DFT results

Within r²SCAN+U, LiMgFeF6 (R3, no. 146) is found to have a magnetic moment of 0.00 μB per atom.